Calculated properties

[BEEF-vdW] Zr6AlO (No. 148): atomic volume = 20 Å3/atom
[DFT-LDA] La8SiBi5 (No. 82), neutral native Si interstitial (Si_i), 28-atom supercell, referenced to the pure elements (remark: doubtful: it includes the strain energy of another functional's geometry): formation energy = -0.5 eV
[DFT (PBEsol)] Sc2Ru3Al (Cmmm), (010) surface, 19.7 Å film: E_surf = 2.1 J/m2
[DFT-LDA] (001)-oriented TaV2N surface (No. 12), 8.4-Å-thick slab (remark: doubtful): work function φ = 3.8 eV
[PET-OMAD-S (machine-learned potential)] NbMo (Pm-3m): polycrystalline longitudinal elastic wave velocity vl = 5.365 km/s, aggregate shear-wave velocity VS = 2.429 km/s, Debye temperature from elastic constants = 321.7 K [measured: Nb0.5Mo0.5 (alloy, bcc, Im-3m): Debye temperature = 380 K (calorimetric)]
[MGGAC] GeSi6 (No. 141), As dopant on a Si site (As_Si) (site 2 of 3), 8.33% As doping: calculated largest gap near EF = 0.682 eV, calculated energy gap between occupied and unoccupied states = 0.000 eV
[r²SCAN+SOC] Hf2Pt12AlGa (I4/mmm): formation energy from the elements = -0.9 eV/atom
[MACE-MPA-0 (machine-learned potential)] Mo2WPt6CuNi2 (No. 65): formation energy from the elements = -0.2 eV/atom
[r2SCAN meta-GGA] Co8Ge5Si3 (No. 146), Pd dopant on a Co site (Pd_Co) (site 4 of 4), 1 out of 16: lattice parameter a = 6.390 Å, lattice parameter c = 15.81 Å, average of the 13 shortest interatomic distances from the doping site = 2.643 Å, change in average atomic volume = 1.842 %
[HSE06+D3(BJ)] InBi2Te4 (R-3m), neutral Te-on-In antisite, 28-atom cell, from the pure elements (remark: doubtful: it includes the strain energy of another functional's geometry): formation energy = 1.4 eV
[DFT (PBEsol)] HfTi3Ni3Si5 (No. 6), neutral Ti vacancy (V_Ti) (next to 4 Ni, 6 Si and 2 Ti), 24 atoms per supercell: DOS near EF (about ±0.4 eV) = 0.623 states/eV per atom
[PET-OMat-S+D3(BJ) (machine-learned potential)] stannite-type Cu2ZnGeS4, Ca dopant on a Cu site (Ca_Cu), 1 out of 10: substitutional energy = -2.1 eV
[r²SCAN+rVV10] V2NiAu (P4/mmm), neutral V-on-Au antisite, 32-atom cell, from the pure elements: formation energy = 0.4 eV
[HISS] (010)-oriented Ag5F6 surface (No. 12), 9.7-Å-thick slab: DOS near EF (about ±0.2 eV) = 0.335 states/eV per atom
[r²SCAN+SOC] (100)-oriented Rh2Pt surface (No. 62), 8.1-Å-thick slab: work function φ = 4.7 eV
[r²SCAN+D3(BJ)] NiO2 (No. 186), 2D sheet, 1-layer: cleavage energy Ecl = 0.3 J/m2